## K₂CoPdF₆ (P4/mmm)
r2SCAN linear response results
magnon band width W_mag (linear-response method): 264 meV
linear-response Curie–Weiss temperature Θ_CW: -505 K
magnon velocity from linear response: 44.9 km/s

## calcium dicarbide (Pnma)
r2SCAN results
mass per unit volume: 2.21 g/cm³
formation energy with respect to competing phases: 99 meV atom⁻¹
atomisation energy per atom: 5.90 eV atom⁻¹
measured: CaC2 (I4/mmm): density 2.22 g/cm³ (specific gravity)

## AcPdBi (F4̄3m)
r2SCAN+rVV10 results
ΔH_f: -1.03 eV atom⁻¹

## Na₂PuF₆ (Immm)
r2SCAN results
remark: the magnetic order is undecided
maximum local moment m_max: 3.53 μB
magnetisation μ_0M: 0.38 T
energy by which FM order is favored over the best competing order: 0.0 meV per magnetic atom

## YSI (Pmmn)
r2SCAN+D3 results
net spin moment: 0.00 μB/atom

## K₂SrPb (P6₃/mmc)
r2SCAN+rVV10 results
net spin moment: 0.00 μB/atom

## gadolinium(I) chloride (R3̄m)
r2SCAN results
net spin moment: 3.97 μB/atom

## NaBaLuCl₆ (P3̄1c)
PBE results
average volume per atom: 31.6 A^3/atom